Relaxed structures from a DFT study of these cases:
- a P vacancy with added H near the interface of Al2O3 on In-terminated InP(001)
- a P vacancy near the interface of Al2O3 on In-terminated InP(001)

They can include metastable forms and reference structures, such as a clean host or a free molecule. Learned potentials proposed many of the starting structures, and made any amorphous part.

A periodic cell (Al58H3In56O98P47, charge +1, net moment 1 μB), relaxed in HSE06:
262
Lattice="11.8136 0 0 0 11.8136 0 0.3338 0.4991 31.6408" pbc="T T T"
In 6.419 5.719 0.009
In 0.506 0.134 0.075
O 7.874 10.827 0.109
In 8.967 3.07 0.156
In 2.737 3.322 0.234
In 11.481 6.315 0.174
In 6.067 0.022 0.443
In 8.91 9.222 0.914
In 2.921 9.083 0.974
P 4.514 4.735 1.564
P 7.414 1.764 1.706
P 10.284 4.646 1.699
P 1.54 1.705 1.82
P 1.354 7.409 1.843
P 7.311 7.47 1.775
P 10.638 10.763 1.865
P 4.541 10.615 2.037
In 5.894 3.251 3.147
In 8.962 0.29 3.204
In 11.811 3.182 3.18
In 3.051 6.057 3.214
In 8.838 6.073 3.257
In 0.038 9.094 3.318
In 2.968 0.309 3.379
In 5.964 8.967 3.364
P 4.535 1.75 4.741
P 10.369 1.752 4.746
P 1.538 4.597 4.681
P 7.379 4.614 4.742
P 10.358 7.556 4.715
P 7.497 10.544 4.677
P 4.417 7.555 4.779
P 1.55 10.538 4.792
In 5.995 0.191 6.16
In 11.838 0.224 6.187
In 2.994 3.156 6.203
In 8.88 3.172 6.221
In 0.064 6.091 6.158
In 5.934 6.094 6.223
In 8.916 9.057 6.191
In 2.998 9.064 6.262
P 1.525 1.67 7.68
P 7.438 1.655 7.689
P 4.463 4.615 7.695
P 10.394 4.636 7.673
P 1.513 7.557 7.686
P 7.425 7.589 7.672
P 4.516 10.542 7.678
P 10.386 10.533 7.669
In 3.009 0.184 9.134
In 5.953 3.135 9.14
In 11.861 3.149 9.146
In 8.909 6.11 9.131
In 11.848 9.046 9.132
In 8.917 0.178 9.151
In 2.988 6.08 9.154
In 5.954 9.046 9.163
P 10.405 1.646 10.631
P 4.479 1.662 10.62
P 1.504 4.632 10.648
P 7.433 4.625 10.608
P 4.494 7.523 10.632
P 10.388 7.568 10.628
P 1.529 10.503 10.605
P 7.441 10.515 10.642
In 2.955 8.959 12.047
In 5.978 0.21 12.082
In 3.003 3.141 12.069
In 8.925 3.155 12.051
In 5.959 6.054 12.134
In 11.841 6.106 12.13
In 8.903 9.017 12.093
In 11.89 11.976 12.095
P 4.471 10.448 13.439
P 1.529 1.687 13.563
P 7.445 1.73 13.556
P 4.44 4.588 13.613
P 10.397 4.572 13.594
P 1.522 7.54 13.65
P 7.496 7.502 13.619
P 10.381 10.492 13.568
In 5.951 9.04 14.927
In 3.023 11.932 14.862
In 8.989 0.285 14.962
In 5.942 3.16 15.071
In 11.928 3.181 15.115
In 8.902 5.938 15.114
In 11.828 9.023 15.07
In 2.858 5.902 15.178
H 1.327 4.407 15.815
P 7.454 10.593 16.304
P 4.824 1.215 16.361
P 4.56 7.511 16.43
P 1.391 10.728 16.419
P 10.374 1.708 16.58
P 7.37 4.577 16.669
P 10.491 7.354 16.671
In 2.927 9.035 17.434
In 8.864 9.021 17.589
In 6.265 6.465 17.997
In 11.99 0.506 18.135
In 3.365 1.985 18.108
In 8.826 3.022 18.137
In 6.442 11.911 18.258
O 1.415 7.945 18.413
O 7.274 8.136 18.64
O 1.409 2.13 18.685
In 11.861 6.43 18.659
O 7.809 1.413 19.141
O 4.464 3.299 19.2
H 9.643 4.089 19.229
O 2.721 10.116 19.281
O 8.599 10.283 19.321
O 3.371 6.01 19.675
O 4.017 0.79 19.773
O 0.599 4.727 19.826
Al 1.308 9.073 19.756
O 5.674 10.425 19.768
Al 7.127 9.335 19.949
Al 4.551 4.817 20.006
O 6.038 5.819 19.983
O 11.402 9.381 20.027
O 11.493 11.84 20.072
Al 1.064 3.037 20.164
Al 10.065 10.717 20.34
Al 3.936 10.918 20.3
O 11.542 6.964 20.69
Al 4.357 2.274 20.839
Al 7.918 1.441 20.966
O 11.381 2.545 20.969
O 6.213 2.18 21.137
Al 3.03 6.815 21.137
O 2.182 8.324 21.103
O 2.518 3.013 21.189
O 9.493 0.489 21.333
Al 0.355 5.518 21.415
O 7.069 8.272 21.398
O 4.697 4.019 21.615
Al 6.132 6.723 21.55
Al 10.893 8.409 21.556
O 9.474 9.575 21.578
O 8.485 3.088 21.68
Al 11.338 0.872 21.817
O 3.144 10.653 21.958
Al 10.208 3.287 22.126
Al 6.658 3.688 22.142
O 2.018 5.668 22.105
O 4.471 6.92 22.143
O 7.272 11.963 22.137
O 4.246 1.156 22.358
O 10.84 4.919 22.42
O 1.214 0.931 22.538
Al 2.98 4.117 22.595
O 6.856 5.457 22.565
Al 2.118 9.268 22.623
O 9.8 7.446 22.674
Al 8.393 8.601 22.7
O 0.297 9.087 22.698
Al 5.925 1.065 22.837
Al 8.915 11.543 23.018
Al 2.806 12.12 23.01
O 10.808 11.473 23.18
O 10.933 2.282 23.396
O 6.456 2.677 23.576
Al 10.163 6.07 23.685
O 1.544 3.75 23.762
O 2.837 8.124 23.783
O 4.073 4.772 23.877
O 8.497 10.007 23.862
Al 1.003 2.051 23.957
Al 3.764 6.586 24.003
O 7.544 7.734 24.035
Al 11.738 10.262 23.992
O 8.774 1.142 24.15
O 1.768 10.372 24.212
Al 7.133 6.049 24.271
O 2.737 1.246 24.541
O 8.847 5.23 24.46
O 6.112 0.437 24.591
O 11.659 6.384 24.596
Al 7.273 1.751 24.815
Al 1.116 5.128 24.882
O 5.271 6.872 24.863
Al 10.225 1.669 25.11
Al 2.365 9.004 25.247
Al 8.132 8.983 25.302
O 12.009 1.446 25.401
Al 4.966 4.549 25.389
O 6.703 4.768 25.416
O 2.552 5.982 25.387
O 10.959 9.601 25.415
O 6.325 9.593 25.597
O 9.41 7.614 25.749
Al 8.444 4.159 25.906
Al 11.323 7.799 25.881
O 10.158 3.355 25.958
Al 3.638 1.407 26.072
O 4.554 2.968 26.128
Al 5.374 8.191 26.069
Al 6.04 11.264 26.075
O 7.776 2.522 26.248
O 1.207 8.349 26.369
O 3.694 8.78 26.351
O 9.681 0.496 26.491
O 0.99 4.304 26.454
O 4.525 11.834 26.74
O 8.559 9.749 26.896
Al 10.23 10.551 26.896
Al 0.7 1.006 26.998
O 4.452 5.333 27
Al 11.358 3.623 27.246
Al 2.575 5.106 27.15
O 11.062 6.566 27.2
Al 9.297 6.67 27.236
O 6.541 7.466 27.239
O 12.02 11.205 27.241
O 2.342 1.455 27.309
O 8.611 5.075 27.442
O 6.893 12.117 27.414
Al 8.385 1.315 27.604
Al 2.566 8.11 27.739
Al 4.769 3.66 27.891
O 11.488 2.024 28.038
O 1.893 6.453 28.104
Al 5.528 6.339 28.256
Al 7.643 8.882 28.257
O 3.032 3.811 28.363
O 10.791 9.451 28.418
O 4.134 7.564 28.508
Al 5.355 12.195 28.547
O 4.845 2.094 28.625
O 6.124 4.641 28.626
Al 12.057 6.16 28.563
O 6.074 9.692 28.622
O 8.822 7.499 28.658
O 8.535 2.707 28.753
O 11.646 4.457 28.822
O 1.977 9.551 28.836
Al 0.386 10.395 28.772
Al 3.028 1.942 28.942
Al 7.85 4.278 28.914
O 9.187 12.156 29.043
O 3.663 11.965 29.334
Al 10.637 1.251 29.424
Al 5.149 8.562 29.555
Al 9.995 8.423 29.677
O 11.461 7.136 29.817
O 8.464 9.568 29.751
O 6.074 7.092 29.931
O 11.771 11.737 29.899
Al 3.004 10.518 29.957
Al 8.022 11.228 29.994
O 6.424 12.047 30.028
O 1.7 2.165 30.137
Al 0.541 3.513 30.182
O 8.08 4.839 30.628
O 10.875 2.516 30.723
O 4.142 9.376 30.694
H 4.239 3.044 30.843
O 1.262 4.747 31.207
O 10.344 8.448 31.431
O 2.097 10.841 31.418

A periodic cell (Al58H3In56O98P47, charge +1, net moment 1 μB), relaxed in HSE06:
262
Lattice="11.8136 0 0 0 11.8136 0 0.3338 0.4991 31.6408" pbc="T T T"
In 6.424 5.724 0.01
In 0.509 0.138 0.075
O 7.88 10.832 0.109
In 8.973 3.076 0.158
In 2.742 3.33 0.236
In 11.485 6.322 0.174
In 6.075 0.028 0.445
In 8.919 9.23 0.916
In 2.929 9.091 0.977
P 4.521 4.742 1.565
P 7.422 1.771 1.708
P 10.292 4.653 1.7
P 1.547 1.711 1.82
P 1.361 7.416 1.843
P 7.319 7.478 1.775
P 10.646 10.771 1.867
P 4.548 10.623 2.038
In 5.905 3.262 3.148
In 8.973 0.301 3.207
In 11.824 3.194 3.181
In 3.062 6.069 3.215
In 8.85 6.084 3.258
In 0.049 9.105 3.319
In 2.979 0.321 3.38
In 5.976 8.978 3.365
P 4.548 1.762 4.742
P 10.381 1.765 4.747
P 1.551 4.611 4.682
P 7.391 4.626 4.743
P 10.37 7.569 4.716
P 7.508 10.556 4.679
P 4.429 7.567 4.781
P 1.561 10.55 4.793
In 6.011 0.207 6.161
In 11.853 0.239 6.187
In 3.011 3.172 6.204
In 8.895 3.187 6.223
In 0.081 6.108 6.159
In 5.949 6.108 6.224
In 8.933 9.073 6.191
In 3.012 9.08 6.263
P 1.54 1.688 7.678
P 7.456 1.67 7.692
P 4.481 4.629 7.698
P 10.412 4.651 7.671
P 1.528 7.576 7.69
P 7.443 7.604 7.672
P 4.53 10.561 7.677
P 10.4 10.55 7.671
In 3.026 0.207 9.132
In 5.974 3.152 9.145
In 11.878 3.166 9.147
In 8.933 6.128 9.128
In 11.865 9.068 9.137
In 8.938 0.199 9.158
In 3.006 6.098 9.153
In 5.975 9.068 9.156
P 4.495 1.68 10.622
P 10.428 1.667 10.641
P 1.523 4.65 10.648
P 7.471 4.635 10.607
P 4.515 7.546 10.622
P 10.407 7.584 10.631
P 1.537 10.542 10.607
P 7.459 10.534 10.642
In 2.979 9.002 12.021
In 5.999 0.231 12.082
In 11.915 0.207 12.124
In 3.014 3.155 12.071
In 8.966 3.18 12.076
In 6.003 6.081 12.105
In 11.858 6.119 12.133
In 8.924 9.037 12.094
P 4.486 10.47 13.435
P 1.546 1.742 13.607
P 7.465 1.747 13.558
P 4.497 4.607 13.571
P 10.451 4.587 13.631
P 7.516 7.517 13.616
P 1.544 7.593 13.616
P 10.395 10.513 13.572
In 5.944 9.034 14.914
In 3.036 11.95 14.86
In 8.973 0.274 14.974
In 2.953 5.991 15.047
In 5.959 3.173 15.07
In 8.922 5.95 15.111
In 11.837 9.039 15.071
In 0.168 3.242 15.253
H 1.78 4.858 15.865
P 7.424 10.582 16.309
P 4.83 1.235 16.362
P 4.553 7.503 16.428
P 1.402 10.739 16.418
P 10.348 1.673 16.606
P 7.391 4.579 16.666
P 10.495 7.368 16.67
In 2.91 9.025 17.429
In 8.855 9.022 17.586
In 6.269 6.444 17.994
In 11.977 0.49 18.148
In 3.35 1.98 18.104
In 8.824 3.003 18.151
In 6.42 11.912 18.264
O 1.407 7.924 18.407
O 7.257 8.129 18.629
O 1.399 2.112 18.697
In 11.848 6.407 18.655
O 7.791 1.402 19.151
O 4.453 3.288 19.201
H 9.615 4.085 19.247
O 2.711 10.097 19.279
O 8.589 10.27 19.324
O 3.366 6.001 19.673
O 4.015 0.777 19.767
O 0.593 4.713 19.83
Al 1.296 9.052 19.752
O 5.661 10.412 19.767
Al 7.114 9.323 19.944
Al 4.543 4.806 20.006
O 6.031 5.807 19.981
O 11.391 9.365 20.019
O 11.491 11.823 20.089
Al 1.055 3.024 20.171
Al 10.056 10.705 20.343
Al 3.924 10.905 20.298
O 11.537 6.952 20.688
Al 4.347 2.263 20.839
Al 7.907 1.431 20.973
O 11.37 2.533 20.973
O 6.202 2.171 21.144
Al 3.024 6.804 21.137
O 2.172 8.311 21.101
O 2.511 3 21.193
O 9.482 0.479 21.335
Al 0.35 5.508 21.416
O 7.064 8.26 21.394
Al 6.126 6.713 21.549
O 4.688 4.011 21.615
Al 10.886 8.397 21.553
O 9.471 9.564 21.58
O 8.475 3.078 21.687
Al 11.33 0.86 21.82
O 3.133 10.643 21.954
Al 10.199 3.277 22.129
Al 6.649 3.679 22.145
O 2.013 5.659 22.106
O 4.466 6.913 22.141
O 7.261 11.955 22.144
O 4.235 1.143 22.358
O 10.835 4.909 22.421
O 1.206 0.922 22.543
Al 2.975 4.108 22.596
O 6.849 5.449 22.565
Al 2.109 9.258 22.619
O 9.793 7.436 22.673
Al 8.388 8.592 22.699
O 0.289 9.08 22.696
Al 5.913 1.057 22.842
Al 8.906 11.537 23.022
Al 2.795 12.107 23.015
O 10.798 11.467 23.185
O 10.925 2.276 23.401
O 6.444 2.67 23.581
Al 10.159 6.061 23.685
O 1.539 3.743 23.765
O 2.83 8.117 23.782
O 4.068 4.765 23.878
O 8.491 9.999 23.862
Al 0.997 2.045 23.96
Al 3.758 6.579 24.003
O 7.538 7.727 24.035
Al 11.732 10.255 23.991
O 8.766 1.136 24.154
O 1.762 10.366 24.209
Al 7.129 6.042 24.27
O 2.732 1.237 24.544
O 8.842 5.223 24.461
O 6.104 0.432 24.596
O 11.654 6.377 24.597
Al 7.265 1.746 24.819
Al 1.111 5.122 24.883
O 5.264 6.866 24.863
Al 10.22 1.664 25.112
Al 2.36 8.998 25.245
Al 8.126 8.976 25.303
O 12.004 1.443 25.405
Al 4.961 4.545 25.39
O 6.698 4.763 25.417
O 2.547 5.976 25.387
O 10.955 9.595 25.416
O 6.32 9.587 25.598
O 9.405 7.609 25.749
Al 8.439 4.154 25.909
Al 11.318 7.793 25.881
O 10.152 3.351 25.962
Al 3.634 1.401 26.074
O 4.549 2.964 26.13
Al 5.369 8.186 26.069
Al 6.036 11.257 26.08
O 7.771 2.518 26.25
O 3.689 8.775 26.35
O 1.203 8.344 26.368
O 9.677 0.491 26.492
O 0.985 4.3 26.456
O 4.522 11.83 26.746
O 8.555 9.745 26.896
Al 10.226 10.547 26.896
Al 0.697 1.003 27
O 4.448 5.33 27.002
Al 11.354 3.619 27.248
Al 2.571 5.103 27.151
O 11.057 6.562 27.201
Al 9.292 6.667 27.238
O 6.537 7.462 27.239
O 12.017 11.201 27.241
O 2.339 1.45 27.311
O 8.606 5.072 27.443
O 6.891 12.113 27.417
Al 8.382 1.313 27.606
Al 2.562 8.107 27.739
Al 4.766 3.658 27.893
O 11.485 2.021 28.04
O 1.889 6.45 28.104
Al 5.524 6.337 28.258
Al 7.639 8.88 28.257
O 3.027 3.807 28.363
O 10.787 9.45 28.419
O 4.13 7.562 28.509
O 4.843 2.092 28.627
O 6.12 4.639 28.629
Al 12.053 6.157 28.564
O 6.069 9.69 28.621
Al 5.353 12.193 28.55
O 8.819 7.497 28.66
O 8.53 2.705 28.755
O 11.643 4.454 28.824
O 1.973 9.549 28.837
Al 0.382 10.393 28.772
Al 3.025 1.939 28.944
Al 7.846 4.276 28.916
O 9.186 12.155 29.044
O 3.66 11.963 29.337
Al 10.637 1.249 29.427
Al 5.146 8.561 29.555
Al 9.992 8.423 29.677
O 11.456 7.134 29.817
O 8.46 9.567 29.752
O 6.072 7.092 29.932
O 11.77 11.735 29.901
Al 3.001 10.516 29.958
Al 8.022 11.227 29.995
O 6.423 12.046 30.03
O 1.698 2.163 30.139
Al 0.542 3.513 30.183
O 8.081 4.841 30.628
O 10.876 2.516 30.725
O 4.14 9.376 30.695
H 4.236 3.055 30.834
O 1.264 4.748 31.205
O 10.35 8.456 31.429
O 2.098 10.842 31.421

A periodic cell (Al58H3In56O98P47), relaxed in HSE06:
262
Lattice="11.8136 0 0 0 11.8136 0 0.3338 0.4991 31.6408" pbc="T T T"
In 6.397 5.724 0.008
In 0.491 0.143 0.073
O 7.847 10.831 0.112
In 8.949 3.079 0.151
In 2.722 3.332 0.248
In 11.479 6.307 0.17
In 6.047 0.031 0.447
In 8.888 9.22 0.898
In 2.897 9.089 0.96
P 4.492 4.747 1.575
P 7.395 1.773 1.708
P 10.261 4.651 1.699
P 1.513 1.711 1.822
P 1.335 7.416 1.845
P 7.284 7.477 1.771
P 10.611 10.766 1.858
P 4.513 10.62 2.032
In 8.936 0.288 3.211
In 11.777 3.182 3.191
In 5.868 3.255 3.156
In 3.022 6.064 3.233
In 8.809 6.078 3.258
In 11.82 9.097 3.321
In 2.938 0.307 3.385
In 5.934 8.972 3.369
P 4.501 1.752 4.743
P 1.501 4.599 4.69
P 7.349 4.622 4.746
P 10.322 7.562 4.717
P 7.464 10.547 4.686
P 10.335 1.751 4.759
P 4.389 7.564 4.792
P 1.514 10.54 4.796
In 5.953 0.191 6.176
In 11.803 0.218 6.209
In 2.955 3.15 6.218
In 8.84 3.175 6.237
In 5.902 6.095 6.242
In 11.83 6.089 6.173
In 8.878 9.054 6.21
In 2.957 9.067 6.279
P 1.489 1.663 7.698
P 7.387 1.664 7.698
P 4.421 4.616 7.699
P 10.342 4.642 7.69
P 1.468 7.554 7.69
P 7.389 7.587 7.695
P 4.469 10.549 7.694
P 10.348 10.525 7.685
In 2.965 0.179 9.182
In 8.869 0.181 9.161
In 5.896 3.137 9.167
In 11.814 3.146 9.161
In 2.939 6.075 9.167
In 8.86 6.105 9.184
In 5.901 9.042 9.184
In 11.8 9.024 9.162
P 10.349 1.655 10.628
P 7.352 4.628 10.647
P 4.432 7.516 10.642
P 1.487 10.472 10.63
P 7.384 10.524 10.635
P 4.418 1.685 10.66
P 1.466 4.621 10.656
P 10.363 7.54 10.673
In 5.927 0.215 12.101
In 2.923 3.147 12.142
In 8.868 3.158 12.076
In 2.901 8.922 12.107
In 8.839 9.014 12.09
In 11.829 11.965 12.087
In 5.862 6.053 12.19
In 11.822 6.053 12.196
P 4.414 10.458 13.44
P 10.319 10.498 13.527
P 1.445 1.657 13.574
P 7.396 1.725 13.571
P 10.328 4.551 13.623
P 7.415 7.513 13.595
P 4.334 4.601 13.727
P 1.488 7.495 13.729
In 5.939 9.099 14.925
In 2.948 11.91 14.891
In 8.92 0.237 14.977
In 11.742 3.034 15.139
In 5.92 3.166 15.113
In 8.948 6.094 15.129
In 11.656 8.96 15.07
In 2.934 6.047 15.357
H 0.941 3.992 16.177
P 4.821 1.173 16.33
P 7.424 10.571 16.347
P 1.32 10.637 16.369
P 4.598 7.646 16.504
P 7.424 4.58 16.629
P 10.324 1.534 16.651
P 10.54 7.342 16.68
In 8.921 8.983 17.556
In 2.88 9.097 17.573
In 6.346 6.465 17.936
In 3.415 1.887 18.126
In 8.852 2.993 18.117
In 1.862 5.657 18.071
In 0.264 0.342 18.168
In 6.435 11.892 18.297
O 1.454 7.715 18.35
O 7.329 8.108 18.648
O 1.47 1.984 18.75
O 7.79 1.412 19.152
O 4.428 3.324 19.183
O 2.906 10.279 19.17
H 9.616 3.989 19.294
O 8.595 10.282 19.31
O 3.388 5.993 19.646
O 4.2 0.816 19.799
O 0.832 4.646 19.765
Al 0.813 8.31 19.824
O 5.759 10.423 19.813
Al 7.168 9.321 19.93
Al 4.625 4.809 20.002
O 6.053 5.849 19.954
O 11.167 9.263 19.957
O 11.514 11.742 20.115
Al 1.141 2.946 20.192
Al 10.026 10.702 20.321
Al 4.02 10.924 20.285
O 11.752 7.086 20.814
Al 4.401 2.29 20.86
Al 7.939 1.452 20.961
O 11.43 2.51 20.965
O 2.215 8.344 20.974
Al 3.068 6.847 21.142
O 6.25 2.224 21.159
O 2.582 2.949 21.234
O 9.51 0.517 21.32
Al 0.427 5.51 21.261
O 7.098 8.279 21.404
Al 6.178 6.733 21.521
O 4.726 4.053 21.608
Al 10.808 8.439 21.608
O 8.522 3.102 21.694
O 9.437 9.68 21.677
Al 11.365 0.821 21.77
O 3.196 10.674 21.948
Al 10.256 3.283 22.09
O 2.079 5.654 22.054
O 4.517 6.933 22.102
O 7.292 11.989 22.149
Al 6.735 3.699 22.154
O 10.885 4.941 22.285
O 4.28 1.182 22.39
O 1.224 0.926 22.538
O 6.9 5.477 22.549
Al 2.115 9.303 22.498
Al 3.013 4.116 22.588
O 0.288 9.159 22.637
O 9.74 7.45 22.652
Al 8.348 8.647 22.736
Al 5.953 1.09 22.851
Al 8.934 11.538 23.002
Al 2.83 12.128 23.004
O 10.817 11.521 23.203
O 10.957 2.357 23.424
O 6.491 2.707 23.595
Al 10.203 6.04 23.583
O 2.813 8.124 23.685
O 1.567 3.767 23.752
Al 1.005 2.069 23.938
O 4.092 4.791 23.869
O 8.473 10.04 23.913
Al 3.759 6.6 23.979
Al 11.766 10.302 23.974
O 8.8 1.153 24.146
O 7.527 7.762 24.066
Al 7.189 6.061 24.249
O 1.784 10.389 24.172
O 8.892 5.24 24.423
O 2.747 1.261 24.539
O 6.134 0.466 24.606
O 11.65 6.39 24.555
Al 7.31 1.765 24.817
Al 1.121 5.145 24.853
O 5.251 6.887 24.858
Al 10.248 1.693 25.09
Al 2.362 8.997 25.164
Al 8.122 9.008 25.335
O 12.027 1.466 25.398
Al 4.995 4.594 25.376
O 6.737 4.81 25.409
O 2.549 6.013 25.358
O 10.967 9.624 25.389
O 6.32 9.62 25.625
O 9.402 7.653 25.768
Al 11.313 7.815 25.848
Al 8.476 4.181 25.894
O 10.173 3.377 25.961
Al 3.647 1.44 26.061
O 4.568 3.007 26.12
Al 5.371 8.206 26.056
Al 6.048 11.296 26.083
O 7.793 2.551 26.25
O 1.208 8.361 26.312
O 3.683 8.8 26.288
O 1 4.336 26.438
O 9.694 0.523 26.494
O 4.536 11.875 26.752
O 8.566 9.784 26.917
Al 10.241 10.574 26.878
Al 0.712 1.03 26.991
O 4.457 5.367 26.986
Al 2.581 5.139 27.126
Al 11.377 3.647 27.237
O 11.072 6.59 27.183
Al 9.307 6.696 27.24
O 6.551 7.494 27.233
O 12.025 11.228 27.23
O 2.352 1.486 27.306
O 8.626 5.099 27.434
O 6.9 12.148 27.425
Al 8.397 1.341 27.603
Al 2.567 8.15 27.685
Al 4.771 3.692 27.876
O 11.502 2.05 28.036
O 1.904 6.492 28.077
Al 5.531 6.367 28.238
O 3.034 3.849 28.35
Al 7.661 8.905 28.27
O 10.805 9.467 28.413
Al 12.071 6.191 28.545
O 4.145 7.618 28.457
Al 5.357 12.242 28.547
O 4.845 2.136 28.629
O 6.132 4.668 28.604
O 8.83 7.515 28.669
O 6.104 9.712 28.659
O 8.549 2.734 28.754
O 11.661 4.487 28.811
O 1.986 9.584 28.803
Al 0.391 10.42 28.76
Al 3.028 1.98 28.939
Al 7.854 4.302 28.902
O 9.183 12.183 29.053
O 3.665 11.998 29.338
Al 10.637 1.278 29.414
Al 5.145 8.581 29.549
Al 10.013 8.441 29.678
O 11.48 7.158 29.81
O 8.491 9.592 29.762
O 6.042 7.095 29.93
Al 3.004 10.543 29.942
O 11.771 11.762 29.888
Al 8.012 11.247 29.992
O 6.42 12.083 30.029
O 1.7 2.197 30.133
Al 0.536 3.538 30.177
O 8.066 4.855 30.622
O 10.87 2.541 30.716
O 4.128 9.389 30.683
H 4.221 3.063 30.845
O 1.251 4.769 31.212
O 10.342 8.443 31.435
O 2.081 10.85 31.398
